DFT results

C12H12N2OS (space group P21) was studied in r2SCAN+rVV10 shifted to the HSE06 gap, where its static refractive index n(0) equals 1.82, its electronic part of the relative permittivity (ε_el) equals 3.30, its real refractive index (589 nm) equals 1.87, its Δn(λ → ∞) equals 0.171, its birefringence at a wavelength of 589 nm equals 0.198 and its Abbe number equals 20.

Within DFT-r2SCAN, LiSr2TcO6 (space group P21/c) is found to have a lithium electric field gradient (V_zz) of 0.02 ×10²¹ V/m², a quadrupole asymmetry parameter for lithium of 0.11, a magnitude of the Li quadrupole coupling constant of 0.020 MHz, a highest pure quadrupole resonance frequency of lithium of 0.010 MHz, a strontium electric field gradient (V_zz) of -2.69 ×10²¹ V/m² and a quadrupole asymmetry parameter for strontium of 0.59.

SrIr4In8 (space group I4/mmm) was studied in DFT-r2SCAN, where its ε_1 at 633 nm equals -1.7 and its ε_2 at 633 nm equals 7.7.

Within DFT-r2SCAN, FePd14Al (space group P4/mmm) is found to have a V/N of 15 Å^3/atom.

Within DFT-r2SCAN, RbBaZnF6 (space group Imma) is found to have a formation energy of -2.9 eV atom⁻¹.

MnAu5Bi (space group P4/mmm) was studied in DFT-r2SCAN, where its Mn 3d partial density of states at the Fermi level per eV per Mn atom equals 0.23, its Au 5d partial density of states at the Fermi level per eV per Au atom equals 0.093, its Bi 6s partial density of states at the Fermi level per eV per Bi atom equals 0.017 and its Bi 6p partial density of states at the Fermi level per eV per Bi atom equals 0.63.

Within DFT-r2SCAN, LiLaOTe (space group P4/nmm) is found to have a formation energy of -2.5 eV atom⁻¹.

Na2CdPdF6 (space group P21/c) was studied in DFT-r2SCAN, where its minimum palladium–fluorine bond distance d_min equals 1.97 angstrom, its minimum cadmium–fluorine bond distance d_min equals 2.11 angstrom and its minimum sodium–fluorine bond distance d_min equals 2.20 angstrom.